hexagonal CuLa3S7Si [P63], In at the Si position, 1/4 substitution / HSE06 / calculated widest DOS gap near the Fermi level EF 2.664 eV / calculated HOMO-LUMO energy gap ΔEHL 0.000 eV
monoclinic Se5Sn [C2/m] / r2SCAN+D3(BJ) (remark: doubtful) / direction-averaged hole mass mh (harmonic mean) 0.485 m_e
tetragonal Mn4Nb5Ru [P4/mmm], (110) surface, 6.5 Å thick film / HSE06 (remark: doubtful) / electron work function 4.3 eV
cubic Al2Pd [Fm-3m], Mn at the Pd position, 1/16 substitution / r2SCAN / DOS spin polarization near EF -5.97 % / maximum atom-resolved spin moment 3.352 μB
ZnO2 [Pa-3], Fe substituting for Zn, 25% Fe / LDA+U / calculated HOMO-LUMO energy gap ΔEHL 0.000 eV
tetragonal ordered MnAl0.25Ga0.75Ge [I4mm] / HSE06 / total magnetic moment per atom 1.2 μB/atom
Rb2NaNbOF5 [I4mm], neutral F vacancy (2-fold site), 30-atom cell / r2SCAN+D3(BJ) (remark: doubtful: the average over energy may be far from the value at the Fermi level itself, and can even change the other way) / density of electronic states g(E) within roughly 0.4 eV on either side of the Fermi level 0.303 states/eV per atom
monoclinic ordered Sc2P0.5As0.5Bi [P2/m], neutral Bi-on-As antisite defect, 32 atoms per supercell / LDA / density of electronic states g(E) within roughly 0.4 eV on either side of the Fermi level 0.329 states/eV per atom
TiCoNiCu [P4mm] / HSE06 / calculated band gap Eg 0.0 eV
tetragonal Al3Co2Rh [P4/mmm], (110) surface, 4.1 Å thick film / r2SCAN (remark: doubtful) / electron work function 4.7 eV
Mg3Au2Ag2 [R-3m] / PET-MAD-S 1.6 (machine-learned potential) / atomic volume 18 Å³/atom
Ca2Al2O5 [Ima2], Ag substituting for Al (6-fold site), 25% Ag / HSE06 / cell parameter a 14.66 Å / unit cell dimension b 5.540 Å / unit-cell parameter c 5.311 Å / average distance from the dopant site to its 6 nearest neighbors 2.201 Å / relative change in volume per atom 6.167 %